Q: What does HSE06 with spin–orbit coupling give for electrons in Sr4BiAsO (I4mm)?
A: The maximum PF/τ at 300 K with a Seebeck coefficient of at least 100 μV/K in magnitude is 2.6 ×10¹⁰ W/(m K² s), the maximum PF/τ at 600 K with a Seebeck coefficient of at least 100 μV/K in magnitude is 9.1 ×10¹⁰ W/(m K² s) and the maximum PF/τ at 900 K with a Seebeck coefficient of at least 100 μV/K in magnitude is 24 ×10¹⁰ W/(m K² s).

Q: What does HSE06 with spin–orbit coupling give for electron carriers in rhombohedral Sb2Se3?
A: The peak thermoelectric power factor per relaxation time at 300 K is 2.4 ×10¹⁰ W/(m K² s), the peak thermoelectric power factor per relaxation time at 600 K is 13 ×10¹⁰ W/(m K² s) and the peak thermoelectric power factor per relaxation time at 900 K is 36 ×10¹⁰ W/(m K² s).

Task: estimate the r2SCAN with spin–orbit coupling result for electrons in BaSiO3 (P212121).
Answer: maximum PF/τ at 900 K with a Seebeck coefficient of at least 100 μV/K in magnitude 14 ×10¹⁰ W/(m K² s)

Task: estimate the HSE06 with spin–orbit coupling result for free holes in Cd1 Mg4 Se5 (#156).
Answer: maximum PF/τ at 300 K with a Seebeck coefficient of at least 100 μV/K in magnitude 1.4 ×10¹⁰ W/(m K² s) and maximum PF/τ at 600 K with a Seebeck coefficient of at least 100 μV/K in magnitude 6.0 ×10¹⁰ W/(m K² s)